DFT results

DFT-r2SCAN gives SiGe2 (space group Imm2) a lowest optical phonon at the zone centre (negative if imaginary) of 94.77 cm⁻¹.
In experiments on K2ZrF6 (monoclinic, C2/c), the refractive index is 1.465. DFT-r2SCAN gives dipotassium hexafluorozirconate (space group P-31m, #162) a lowest optical phonon at the zone centre (negative if imaginary) of -37.82 cm⁻¹, a mean electronic relative permittivity of 1.962, a long-wavelength refractive index (mean over directions) of 1.401 and a birefringence (extraordinary less ordinary index) of -0.003.
DFT-PBEsol gives CuPd2Mg3 (space group P4/mmm, #123) a lowest optical phonon at the zone centre (negative if imaginary) of 92.77 cm⁻¹, a resistivity from phonons at 300 K (in the basal plane) of 6.068 μΩ cm, a resistivity from phonons at 300 K (along c) of 5.300 μΩ cm, an electron-phonon coupling constant λ of 0.248 and an electrons' mean free path at 300 K of 20.05 nm.
DFT-r2SCAN predicts that ZrFeRhGa (space group F-43m) (at 3 GPa) has a lowest optical phonon at the zone centre (negative if imaginary) of 196.4 cm⁻¹.
HSE03 gives dinickel boride (space group I4/mcm, #140) (+1% (001) biaxial strain) a lowest optical phonon at the zone centre (negative if imaginary) of 133.5 cm⁻¹.
DFT-PBEsol gives NiCuP2 (space group P-3m1) a lowest optical phonon at the zone centre (negative if imaginary) of 89.10 cm⁻¹.
PET-OMAD-S (machine-learned potential) predicts that GaCdBa (space group P63/mmc, #194) (lattice parameters set to BaCdSn values) has a lowest optical phonon at the zone centre (negative if imaginary) of 29.36 cm⁻¹.
DFT-r2SCAN gives RuSc5 (space group C2/m, #12) a lowest optical phonon at the zone centre (negative if imaginary) of 109.8 cm⁻¹.
MACE-MPA-0 (machine-learned potential) gives VTiSi (space group P4/nmm, #129) (-2% uniaxial deformation along [100]) a lowest optical phonon at the zone centre (negative if imaginary) of 153.4 cm⁻¹.
DFT-HSE06 predicts that Cu2SiS3 (space group Cmc21, #36) (-2% (001) biaxial strain) has a lowest optical phonon at the zone centre (negative if imaginary) of 68.48 cm⁻¹.
DFT-r2SCAN predicts that MoInO4F (space group C2/m, #12) (-3% uniaxial deformation along [001]) has a lowest optical phonon at the zone centre (negative if imaginary) of 22.15 cm⁻¹, a mean electronic relative permittivity of 2.951 and a long-wavelength refractive index (mean over directions) of 1.718.
DFT-r2SCAN predicts that NiZnGa (space group Amm2) has a lowest optical phonon at the zone centre (negative if imaginary) of 65.50 cm⁻¹.
DFT-r2SCAN predicts that GaZn2Sc3 (space group P-3m1, #164) (+1.6% (0001) biaxial strain) has a lowest optical phonon at the zone centre (negative if imaginary) of 101.3 cm⁻¹.
MACE-MPA-0 (machine-learned potential) gives Lu3O4Br (space group P4/mmm, #123) a lowest optical phonon at the zone centre (negative if imaginary) of -46.80 cm⁻¹.
SG4 predicts that A15 Cr3Ge has a lowest optical phonon at the zone centre (negative if imaginary) of 161.9 cm⁻¹.
DFT-r2SCAN predicts that Cs3FBr2 (space group P-3m1, #164) has a lowest optical phonon at the zone centre (negative if imaginary) of 38.89 cm⁻¹.
MACE-MPA-0 (machine-learned potential) gives InCuSr2O3Se (space group P4/nmm, #129) (lattice parameters set to Sr2CuInO3S values) a lowest optical phonon at the zone centre (negative if imaginary) of -72.70 cm⁻¹.
PET-OMAD-S (machine-learned potential) predicts that Ga6AsP2Sb3 (space group C2/m, #12) has a lowest optical phonon at the zone centre (negative if imaginary) of 38.24 cm⁻¹.
DFT-r2SCAN gives CuInSnTe3Se (space group P1) a lowest optical phonon at the zone centre (negative if imaginary) of 53.54 cm⁻¹.
DFT-r2SCAN gives NiV3Ti2 (space group R-3m, #166) a lowest optical phonon at the zone centre (negative if imaginary) of 155.3 cm⁻¹.
DFT-r2SCAN predicts that ZnBa2SeO6 (space group Fm-3m, #225) (-1.2% (001) biaxial strain) has a lowest optical phonon at the zone centre (negative if imaginary) of 85.37 cm⁻¹.
DFT-HSE06 gives In2SnS5 (space group P1) a lowest optical phonon at the zone centre (negative if imaginary) of 41.23 cm⁻¹.
MACE-MPA-0 (machine-learned potential) predicts that Ni2SrSi2N (space group I4/mmm, #139) (+2% uniaxial deformation along [100]) has a lowest optical phonon at the zone centre (negative if imaginary) of 106.0 cm⁻¹.
DFT-r2SCAN gives SiGe (space group P3m1) a lowest optical phonon at the zone centre (negative if imaginary) of 61.82 cm⁻¹.